First-principles data

| Compound | System | Theory | Remark | Result |
|---|---|---|---|---|
| loss of one H atom from adsorbed CH₃CH₂OH to the Rh(111) surface, leaving CH₃CHOH* and H*, at a CH₂CHCH₂ precoverage of 3.0 per nm² | 1.01 nm² cell | optB88-vdW//rev-vdW-DF2 | the same calculation in rev-vdW-DF2 missed its lab check on clean surfaces' barriers | activation barrier from the adsorbed reactant 0.83 eV; reverse activation barrier from the separately adsorbed products 0.56 eV |
| loss of one O atom from adsorbed HCHO to the Ru(0001) surface, leaving CH₂* and O*, at a CH₂CHCH₂ precoverage of 2.9 per nm² | 1.02 nm² cell | RPBE//rev-vdW-DF2 | - | activation barrier from the adsorbed reactant 0.75 eV; reverse activation barrier from the separately adsorbed products 1.74 eV; energy of the transition state less that on the clean surface, both relative to the gas 0.07 eV |
| loss of one O atom from adsorbed OCHCH₂CO to the Ir(100) surface, leaving CHCH₂CO* and O* | - | rev-vdW-DF2 | this method missed its lab check | activation barrier from the adsorbed reactant 0.62 eV |